Computed values

Compound, Case, Theory, Remark, Distance between Zn and its 4 nearest C neighbours [Å], Radial force constant k_r between Zn and each of its 4 nearest C neighbours [eV/Å²], Interatomic distance r between Zn and its 5th–10th closest C atoms [Å], k_stretch(Zn–C) for the 5th–10th nearest C [eV/Å²]
diamond (C), "Zn at an interstitial site (Zn(i)), charge +2", HSE06, "from a small supercell, whose images affect the defect strongly", 1.73, 30.6, 1.92, 14.4